crystal	symmetry	case	lab value	theory	result
D022 VNi3	I4/mmm	-	-	DFT (r2SCAN)	density of states within about 0.2 eV of the Fermi level 0.613 states/eV per atom; mean Fermi velocity 2.912 10⁵ m/s
H2CoSeO5	C2/c	-2% biaxial strain in the (001) plane	-	DFT-PBE	largest spin moment on one atom 2.595 μB; energy relative to the unstrained cell 3.863 meV/atom; mean in-plane stress, positive in tension -2.511 GPa
NiHI	P63/mmc	uniaxial strain ε = +1.5% along [0001]	-	PET-OMAD-S (machine-learned potential)	energy relative to the unstrained cell 1.761 meV/atom; uniaxial stress, positive in tension 2.101 GPa
rhombohedral lanthanum aluminum oxide	-	-	band gap 5.6 eV (perovskite)	HSE06@PBE	theoretical band gap 5.86 eV
CuI	P3m1	+2% biaxial strain in the (0001) plane	-	MACE-MPA-0+D3(BJ) (machine-learned potential)	energy relative to the unstrained cell 4.476 meV/atom; mean in-plane stress, positive in tension 1.345 GPa
In2AlSb3	P3m1	-	-	DFT-PBEsol	bulk modulus 46 GPa
NbWSi4	C2/m	-0.75% uniaxial strain along [010]	-	rev-vdW-DF2	density of states within about 0.2 eV of the Fermi level 0.266 states/eV per atom
BaZrTe3	P63/mmc	-	-	MACE-MPA-0 (machine-learned potential)	formation energy -1.21 eV/atom
Sn3SiGe4	P3m1	biaxially strained by -3.6% in the (11-20) plane, cell otherwise fixed	-	PET-OMAD-S+D3(BJ) (machine-learned potential)	energy relative to the unstrained cell 30.37 meV/atom; mean in-plane stress, positive in tension -5.399 GPa
PbSi2CGe2	P3m1	biaxially strained by +1.6% in the (0001) plane, cell otherwise fixed	-	rVV10	mean distance to the nearest neighbour 2.297 Å; shortest distance from Ge to its first shell of neighbours 2.403 Å; longest distance from Ge to its first shell of neighbours 2.516 Å
ZnBiSbTe4	-	sheet	-	DFT-PBE	electron affinity 4.34 eV
Mn3CuZn4	Cmmm	-	-	DFT-PBEsol	magnetic moment 1.03 μB/atom